{"compound": "L12 ZrRh3", "system": "r2SCAN structure", "method": "LAK", "ρλ at constant λ [×10⁻¹⁶ Ω m²]": 7.42}
{"compound": "In2O3 in the amorphous phase", "system": "In atom (with a share of the trapped electrons; neighbours O at 2.07, 2.12, 2.20, 2.39 and 2.51 Å; nearest metal In at 2.87 Å; 1.84 Å from the defect) at an O vacancy (charge 0; the missing O was bonded to 4 In; nearest metals In at 1.6 Å, In at 1.8 Å, In at 2.2 Å, In at 2.5 Å and In at 3.6 Å)", "method": "r²SCAN", "remark": "not checked against measurements; a learned potential made the glass; with the core hole its sign may differ", "In 1s XPS binding energy shift (initial-state approximation) referenced to the mean of all In sites in the defect-free film [eV]": 0.25, "initial-state chemical shift of the In 1s XPS binding energy from the same atom's defect-free value [eV]": 0.20}
{"compound": "gaseous IrOI2", "system": "name: diiodooxoiridium", "method": "B2GP-PLYP-D3(BJ)//ωB97X-D3(BJ)", "remark": "not checked against measurements; spin-contaminated; probably a little low, as the bonds to iodine come out too short", "first VDE of the corresponding monoanion [eV]": 3.12}
{"compound": "indium gallium zinc oxide (ZnInGaO4)", "space_group": "R3m, rhombohedral", "system": "silicon replacing zinc, ordered model, charge +2, no free-carrier scattering, 1e20 defects/cm³, 300 K, relaxation-time approximation", "method": "r²SCAN + T-matrix and Boltzmann transport", "remark": "this method missed its lab check on dopants that give free carriers; the defect's scattering is probably a little low; the real, disordered material conducts heat much less well", "phonon frequency at 50% thermal conductivity accumulation [THz]": 1.3, "MFP below which phonons contribute 50% of the lattice thermal conductivity [nm]": 250}
{"compound": "aqueous species Ru(C3H3NS)(H2O)5³⁺", "system": "octahedral, doublet, ligand bound by 1 ring N; ligand, in any protonation state: thiazole", "method": "B3LYP-D4/C-PCM with no outer waters", "r(Ru–N_ring) [Å]": 2.026, "length of the shortest Ru–OH₂ bond [Å]": 2.027, "d_max(Ru–OH2) [Å]": 2.095}
{"compound": "anatase titanium dioxide", "system": "carbon interstitial", "method": "DD-RSH-CAM", "remark": "a lower state may be missing; not converged with the cell's size; this method missed its lab check", "(4+/3+) level relative to the valence band maximum [eV]": 3.80, "(4+/3+) level's depth below the conduction band minimum [eV]": 0.86}
{"compound": "Mg at the Al(111)/TiN(111) coincidence interface with Ti-terminated TiN", "system": "one solute atom per 0.90 nm², matched at 13:12 surface cells, rotated by 16.1°, TiN strained by -1.7% and -1.7%", "method": "GGA-PBEsol", "remark": "the same calculation in r2SCAN missed its lab check; an idealized interface, with no sites tried inside the TiN; the fracture surfaces are metastable; the conductor would break within itself first", "Δ(2γ_int) per solute atom in the Rice-Wang model, solute on the TiN fracture surface (negative = embrittling) [eV]": -0.35}
{"compound": "Al0.75Sc0.25N, layered hexagonal, buckling suppressed by constraint, cation-site dopants Zn (2.08%) and Si (2.08%)", "system": "stress-free, one quasi-random Al34Sc12SiZnN48 cell", "method": "r²SCAN", "remark": "not checked against measurements", "ΔE relative to wurtzite [meV per formula unit]": 133.2}